First-principles data

[r2SCAN] BiPd2Tm5 (I4/mcm): volume = 24.8 Å³/atom
[r2SCAN] Bi2Si3O9 (P63/m): volume = 13.8 Å³/atom